Simulation summary

According to r²SCAN+rVV10 with HSE06 band edges, a film of arsenic triselenide (010) on barium stannate (110), lattice match 2 has a VBM of As2Se3 relative to BaSnO3 of 2.15 eV and a CBM of As2Se3 relative to BaSnO3 of 1.53 eV.
At the r²SCAN+rVV10 with HSE06 band edges level, a film of rhombohedral indium monoselenide (0001) on Ca5P3O12F (11-20) shows a VBM of InSe relative to Ca5P3O12F of 1.63 eV and a CBM of InSe relative to Ca5P3O12F of -4.79 eV.